We ran r²SCAN on Sc3SbSe2 (P-3m1, No. 164) and found that its relative spread of the superconducting gap Δk across the Fermi surface in r2SCAN is 62 %, its ξ0 (clean limit, r2SCAN) is 299 nm, its r2SCAN London penetration depth λL in the clean limit is 60 nm, its twice the first moment of the Eliashberg function α²F(ω) in r2SCAN is 166 meV² and its r2SCAN logarithmically averaged phonon energy ħω_log is 15.6 meV.
When Zn6Ru (Fm-3m, No. 225) is calculated with r²SCAN, the relative spread of the superconducting gap Δk across the Fermi surface in r2SCAN is 86 %, the ξ0 (clean limit, r2SCAN) is 388 nm, the r2SCAN London penetration depth λL in the clean limit is 72 nm, the twice the first moment of the Eliashberg function α²F(ω) in r2SCAN is 138 meV² and the r2SCAN logarithmically averaged phonon energy ħω_log is 14.7 meV.
When Zr4BN3 (Pm-3m, No. 221) is calculated with r²SCAN, the relative spread of the superconducting gap Δk across the Fermi surface in r2SCAN is 62 %, the clean-limit coherence length is 111 nm, the r2SCAN London penetration depth λL in the clean limit is 47 nm, the twice the first moment of the Eliashberg function α²F(ω) in r2SCAN is 1065 meV² and the r2SCAN logarithmically averaged phonon energy ħω_log is 31.1 meV.
When CuSe2 (Pa-3, No. 205) is calculated with r²SCAN, the relative spread of the superconducting gap Δk across the Fermi surface in r2SCAN is 28 %, the clean-limit coherence length is 178 nm, the r2SCAN London penetration depth λL in the clean limit is 66 nm, the twice the first moment of the Eliashberg function α²F(ω) in r2SCAN is 120 meV² and the r2SCAN logarithmically averaged phonon energy ħω_log is 11.4 meV.
When Ti2CaN3 (Immm, No. 71) is calculated with r²SCAN, the relative spread of the superconducting gap Δk across the Fermi surface in r2SCAN is 202 %, the ξ0 (clean limit, r2SCAN) is 793 nm, the r2SCAN London penetration depth λL in the clean limit is 80 nm, the twice the first moment of the Eliashberg function α²F(ω) in r2SCAN is 847 meV² and the r2SCAN logarithmically averaged phonon energy ħω_log is 37.9 meV.
When Zr6N5 (C2/m) is calculated with r²SCAN, the relative spread of the superconducting gap Δk across the Fermi surface in r2SCAN is 42 %, the ξ0 (clean limit, r2SCAN) is 82 nm, the λL (clean limit) is 65 nm, the twice the first moment of the Eliashberg function α²F(ω) in r2SCAN is 932 meV² and the r2SCAN logarithmically averaged phonon energy ħω_log is 30.6 meV.
We ran r²SCAN on Bi2CoLa4 (I4/mmm, No. 139) and found that its relative spread of the superconducting gap Δk across the Fermi surface in r2SCAN is 63 %, its clean-limit coherence length is 132.5 nm, its r2SCAN London penetration depth λL in the clean limit is 104 nm, its twice the first moment of the Eliashberg function α²F(ω) in r2SCAN is 66 meV² and its r2SCAN logarithmically averaged phonon energy ħω_log is 9.1 meV.
When HoS (Fm-3m) is calculated with r²SCAN, the relative spread of the superconducting gap Δk across the Fermi surface in r2SCAN is 59 %, the ξ0 (clean limit, r2SCAN) is 222 nm, the r2SCAN London penetration depth λL in the clean limit is 36 nm, the twice the first moment of the Eliashberg function α²F(ω) in r2SCAN is 196 meV² and the Allen–Dynes logarithmic average frequency is 11.7 meV.
When Pt is calculated with r²SCAN, the relative spread of the superconducting gap Δk across the Fermi surface in r2SCAN is 66 %, the ξ0 (clean limit, r2SCAN) is 240 nm, the r2SCAN London penetration depth λL in the clean limit is 28 nm, the λ × mean-squared phonon energy is 82.2 meV² and the r2SCAN logarithmically averaged phonon energy ħω_log is 9.6 meV.
We ran r²SCAN on Pb12Cs (I4/mmm, No. 139) and found that its relative spread of the superconducting gap Δk across the Fermi surface in r2SCAN is 31 %, its ξ0 (clean limit, r2SCAN) is 61 nm, its r2SCAN London penetration depth λL in the clean limit is 76 nm, its twice the first moment of the Eliashberg function α²F(ω) in r2SCAN is 36 meV² and its r2SCAN logarithmically averaged phonon energy ħω_log is 3.9 meV.
When AcGe3 (P63/mmc) is calculated with r²SCAN, the relative spread of the superconducting gap Δk across the Fermi surface in r2SCAN is 30 %, the ξ0 (clean limit, r2SCAN) is 150 nm, the λL (clean limit) is 45 nm, the twice the first moment of the Eliashberg function α²F(ω) in r2SCAN is 135 meV² and the r2SCAN logarithmically averaged phonon energy ħω_log is 11.1 meV.